With DFT-HSE06, we obtain for a pair made of the F interstitial and Ti at the Hf position in m-hafnium oxide (charge -2, spin 1/2, about C1 symmetry, nucleus: O with 1 Ti at 1.99 Å and 2 Hf at 2.01 to 2.02 Å, 1.99 Å from the atom with the most spin) an isotropic ¹⁷O hyperfine coupling a of 4.83 MHz, an axial ¹⁷O hyperfine coupling b (A∥ = a + 2b) of -2.14 MHz, a quadrupole coupling eQVzz/h of ¹⁷O of 1.80 MHz, a field-gradient asymmetry η of 0.56, a net spin on the atom (in its Voronoi cell) of 0.016 electrons and a net s spin on the atom (in its PAW sphere) of -0.001 electrons.